{"formula": "Al4TeS5", "sg": "Imm2", "xc": "OFR2", "remark": "doubtful: it includes the strain energy of another functional's geometry", "ΔE_mix vs. I41md Al2S3 and I41md Al2Te3 [meV per atom]": -18.63}